First-principles data

[PW6B95-D3(BJ)//ωB97X-D3(BJ)] the gas-phase reaction Hf(MeCp)2(CH3)2 + HOSiH2OSiH2OH → Hf(OSiH2OSiH2OH)(MeCp)2(CH3) + CH4, second reactant: a molecular model of a pair of neighbouring silanols; surface modeled: silica (remark: not checked against measurements; a proton relay through the neighboring OH wasn't searched, and can be far lower): enthalpy of the singlet transition state relative to the separated reactants at 298 K = -12.8 kJ mol⁻¹
[PBE0-D3(BJ)//ωB97X-D3(BJ)] gas-phase ligand-exchange reaction NbCl5 + SiH3N(CH3)2 → Nb(N(CH3)2)Cl4 + SiH3Cl (remark: not checked against measurements): enthalpy of the singlet transition state relative to the separated reactants at 298 K = 14.0 kJ mol⁻¹
[ωB97M-V//PBE0-D3(BJ)] gas-phase reaction CoCp2 + HF → CoCpF + CpH (remark: not checked against measurements; unsure, as CCSD(T) disagrees; a ground state's spin is unsure; the products need a change of spin; the barrier from the reactants' complex may be much higher): one-step barrier height in enthalpy at 298 K with respect to the free reactants = 85.1 kJ mol⁻¹, single-step Gibbs energy of the transition state relative to separated reactants at 298 K and 1 bar = 122 kJ mol⁻¹, single-step Gibbs energy of the transition state relative to separated reactants at 500 K and 1 bar = 149 kJ mol⁻¹, single-step Gibbs energy of the transition state relative to separated reactants at 700 K and 1 bar = 175 kJ mol⁻¹
[CCSD(T)//PBE0-D3(BJ)] gas-phase reaction ZnMe(NEt2) → ZnMe(NHEt) + C2H4 (remark: not checked against measurements): single-step enthalpy barrier at 298 K = 265.2 kJ mol⁻¹
[PBE0-D3(BJ)] gas-phase reaction Mo(OEt)6 + NH3 → Mo(NH2)(OEt)5 + EtOH (remark: not checked against measurements; the barrier from the reactants' complex may be much higher): one-step barrier height in enthalpy at 298 K with respect to the free reactants = 92.0 kJ mol⁻¹, entropic term ΔS‡ of the one-step barrier at 298 K and 1 bar, measured from separated reactants = -173 J/(mol K)
[PBE0-D3(BJ)//ωB97X-D3(BJ)] gas-phase reaction ZrF4 + HCl → ZrClF3 + HF (remark: the same calculation in ωB97M-V missed its lab check on activation energies; the saddle lies below the separated products): enthalpy of the singlet transition state relative to the separated reactants at 298 K = 7.2 kJ mol⁻¹
[PBE0-D3(BJ)] gas-phase reaction Ca(NMe2)2 → CaH(NMe2) + MeN=CH2 (remark: not checked against measurements; the saddle lies below the separated products): single-step enthalpy barrier at 298 K = 99.1 kJ mol⁻¹, single-step entropy of the transition state relative to the reactants at 298 K and 1 bar = 7 J/(mol K)
[ωB97M-V//PBE0-D3(BJ)] gas-phase reaction Si(iBu)(NMe2)3 → SiH(NMe2)3 + Me2C=CH2 (remark: not checked against measurements): single-step enthalpy barrier at 298 K = 311.7 kJ mol⁻¹, ΔG^‡ for one step at 298 K, 1 bar = 316 kJ mol⁻¹, ΔG^‡ for one step at 500 K, 1 bar = 317 kJ mol⁻¹, ΔG^‡ for one step at 700 K, 1 bar = 318 kJ mol⁻¹
[r2SCAN-D4//ωB97X-D3(BJ)] the gas-phase reaction HCl + cyclo[OSiH2OSiH2] → HOSiH2OSiH2Cl, second reactant: a molecular model of a siloxane ring of two Si; surface modeled: silica (remark: not checked against measurements; part of the path wasn't followed, so the barrier may be higher): enthalpy of the singlet transition state relative to the separated reactants at 298 K = 24.8 kJ mol⁻¹
[PBE0-D3(BJ)] gas-phase reaction HfH4 + H2O → HfH3(OH) + H2 (remark: not checked against measurements; the reactants first form a complex; the barrier from the reactants' complex may be much higher): one-step barrier height in enthalpy at 298 K with respect to the free reactants = -60.4 kJ mol⁻¹, entropic term ΔS‡ of the one-step barrier at 298 K and 1 bar, measured from separated reactants = -120 J/(mol K)
[ωB97M(2)//PBE0-D3(BJ)] the gas-phase reaction Sn(tBu)(NMe2)3 + NH3 → Sn(NH2)(NMe2)3 + isobutane (remark: not checked against measurements; the barrier from the reactants' complex may be much higher): one-step barrier height in enthalpy at 298 K with respect to the free reactants = 194.1 kJ mol⁻¹
[r2SCAN-D4//PBE0-D3(BJ)] gas-phase reaction SiH3(NMe2) → SiH(NMe2) + H2 (remark: the same calculation in ωB97M-V missed its lab check): single-step enthalpy barrier at 298 K = 237.1 kJ mol⁻¹
[r2SCAN-D4//PBE0-D3(BJ)] gas-phase reaction Al(iPr)3 + H2O → Al(iPr)2(OH) + C3H8 (remark: not checked against measurements; the reactants first form a complex; the barrier from the reactants' complex may be much higher): one-step barrier height in enthalpy at 298 K with respect to the free reactants = -40.3 kJ mol⁻¹
[r2SCAN-D4//PBE0-D3(BJ)] the gas-phase reaction SiH3OH → SiHOH + H2 (remark: the same calculation in ωB97M-V missed its lab check on main-group barriers): single-step activation enthalpy at 298 K = 250.4 kJ mol⁻¹
[PW6B95-D3(BJ)//ωB97X-D3(BJ)] gas-phase oxidative addition Pt(CH3)2(cod) + SiH2Cl2 → PtH(SiHCl2)(CH3)2(cod), cod: 1,5-cyclooctadiene (remark: the same calculation in ωB97M-V missed its lab check on activation energies): enthalpy of the singlet transition state relative to the separated reactants at 298 K = 46.6 kJ mol⁻¹
[CCSD(T)//PBE0-D3(BJ)] gas-phase reaction Hf(NHiPr)(NMe2)3 → Hf(NH2)(NMe2)3 + propene (remark: not checked against measurements): single-step enthalpy barrier at 298 K = 288.5 kJ mol⁻¹